Sr2NBr (R-3m) by DFT-PBEsol => B0 50 GPa
ZrTa3O6 (R-3) by SevenNet-0 (machine-learned potential) => B0 113 GPa
Ru2AgNi (P4mm) by MACE-MPA-0 (machine-learned potential) => B0 158 GPa
CsNaS (R-3m) by PET-OMAD-S (machine-learned potential) => B0 13 GPa
TiCr2SiC4 (P3m1) by DFT-PBEsol => B0 208 GPa
Zr3RhIn3Ge2 (P-62m) by PET-MAD-S 1.6 (machine-learned potential) (remark: doubtful: the cell is unstable against strain in DFT) => B0 112 GPa
LaZrBi (P4/nmm) by MACE-MPA-0 (machine-learned potential) => B0 66 GPa
Ca4Sn2Se7S (Pm) by DFT-PBEsol => B0 50 GPa
Na2InGaSe4 (I-4) by DFT-PBEsol => B0 26 GPa
Ti2Mo2C3 (C2/m) by MACE-MPA-0 (machine-learned potential) => B0 214 GPa
RuPdAs (F-43m) by PET-OMat-S (machine-learned potential) => B0 173 GPa
Ga5P4As (Imm2) by DFT-r2SCAN => B0 85 GPa
Nb2VAu (Ama2) by SevenNet-0 (machine-learned potential) => B0 180 GPa
ordered Ta0.25Nb0.75C (Pm-3m) by DFT-HSE06 => B0 338 GPa
In2BiSbTe4 (P2/m) by PET-OMAD-S (machine-learned potential) => B0 39 GPa
LuSc2S4 (C2/m) by SevenNet-l3i5 (machine-learned potential) => B0 58 GPa